Calculated properties

| formula | symmetry | case | functional | remark | result |
|---|---|---|---|---|---|
| RhW3B3 | Cmcm, #63 | point defect C_B (next to 2 B), 1 in 18 | r²SCAN | - | density of states within about 0.4 eV of the Fermi level 0.380 states/eV per atom |
| Al6Ni5Pt | Pmmm, #47 | point defect Va_Al⁰ (next to 6 Al and 8 Ni), 24-atom cell | LDA | - | density of states within about 0.4 eV of the Fermi level 0.492 states/eV per atom |
| Ti7As2S2 | Imm2, #44 | point defect Va_Ti⁰ (3-fold site), 33-atom cell | HSE | - | density of states within about 0.4 eV of the Fermi level 0.510 states/eV per atom |
| A15 SnMo3 | Pm-3n, #223 | point defect Mn_Sn, 1 in 8 | GGA-PBEsol | - | density of states within about 0.4 eV of the Fermi level 0.604 states/eV per atom; spin polarisation near the Fermi level -2.04 %; net spin moment of the cell 2.966 μB; largest spin moment on one atom 2.709 μB |
| Al3CoRhIr | P4mm, #99 | point defect Pt_Ir, 1 in 4 | GGA-PBEsol | - | density of states within about 0.4 eV of the Fermi level 0.367 states/eV per atom; spin polarisation near the Fermi level 8.74 %; net spin moment of the cell 1.349 μB; largest spin moment on one atom 0.427 μB |
| Ca6IrAg5 | C2/m | Cd substituting for Ag (next to 8 Ca), 1 in 15 | r²SCAN | - | density of states within about 0.4 eV of the Fermi level 0.574 states/eV per atom |
| Ca2Au3Sn2 | C2/m | neutral Sn vacancy (11-fold site), 42-atom cell | GGA-PBEsol | - | density of states within about 0.4 eV of the Fermi level 0.362 states/eV per atom |
| CuPdLa2Ge2 | P-6m2, #187 | point defect Si_Ge (next to 3 Pd), 25% Si | MVS | - | density of states within about 0.4 eV of the Fermi level 0.454 states/eV per atom |
| Sn3Ge5 | Pmm2, #25 | point defect Va_Sn⁰ (site 2 of 3), 32-atom cell | GGA-PBEsol | - | density of states within about 0.4 eV of the Fermi level 0.240 states/eV per atom |
| La5CoSn | P4/mmm | Ni substituting for Co, 1 in 4 | HSE | - | density of states within about 0.4 eV of the Fermi level 0.919 states/eV per atom |
| MoAs2 | C2/m, #12 | - | r²SCAN | - | density of states within about 0.4 eV of the Fermi level 0.362 states/eV per atom |
| α-FeSi2 | - | point defect In_Si, 1 in 16 | r²SCAN | - | density of states within about 0.4 eV of the Fermi level 0.307 states/eV per atom |
| Al4NiCo2Ir | R-3m, #166 | point defect Zn_Al (next to 6 Al, 4 Co, 3 Ir and 1 Ni), 1 in 16 | r²SCAN | - | density of states within about 0.4 eV of the Fermi level 0.292 states/eV per atom; spin polarisation near the Fermi level 22.66 %; net spin moment of the cell 6.751 μB; largest spin moment on one atom 0.902 μB |
| MnCrNb2 | P4/mmm, #123 | - | SCAN+rVV10 | - | density of states within about 0.4 eV of the Fermi level 0.687 states/eV per atom |
| SiTe | P-3m1 | - | r²SCAN | doubtful | density of states within about 0.4 eV of the Fermi level 0.151 states/eV per atom |
| Nb3Se4 | P63/m, #176 | point defect Co_Nb, 1 in 12 | r²SCAN | - | density of states within about 0.4 eV of the Fermi level 0.344 states/eV per atom; spin polarisation near the Fermi level -0.59 %; net spin moment of the cell 1.917 μB; largest spin moment on one atom 1.791 μB |
| Chevrel-phase Mo6KS8 | - | point defect P_S (3-fold site), 1 in 16 | r2SCAN+D3(BJ)-ATM+SOC | - | density of states within about 0.4 eV of the Fermi level 0.522 states/eV per atom |
| TiTaSi3C5 | Cm, #8 | - | GGA-PBEsol | - | density of states within about 0.4 eV of the Fermi level 0.225 states/eV per atom; energy of mixing from Ti2Si3C5 and Ta2Si3C5 in the Cm structure -10.84 meV/atom |
| ZnIn2 | Fm-3m | Ag substituting for In, 1 in 16 | BLYP | doubtful | density of states within about 0.4 eV of the Fermi level 0.382 states/eV per atom |
| MgNaRb2F6 | Fm-3m, #225 | point defect Sc_Mg, 1 in 4 | r²SCAN | - | density of states within about 0.4 eV of the Fermi level 1.267 states/eV per atom |
| Nb4GeSe8 | P-1, #2 | point defect Va_Se⁰ (site 1 of 4), 26-atom cell | r²SCAN | - | density of states within about 0.4 eV of the Fermi level 0.357 states/eV per atom |
| YGa2Sb | P4/mmm | As substituting for Sb, 1 in 8 | r²SCAN | - | density of states within about 0.4 eV of the Fermi level 0.345 states/eV per atom |
| VNb3TaN5 | P3m1, #156 | point defect Va_Nb⁰ (site 3 of 3), 40-atom cell | r2SCAN+D3(BJ) | - | density of states within about 0.4 eV of the Fermi level 0.221 states/eV per atom |
| TaPtSe2Te2 | P-3m1 | neutral Se vacancy, 24-atom cell | rVV10 | - | density of states within about 0.4 eV of the Fermi level 0.526 states/eV per atom |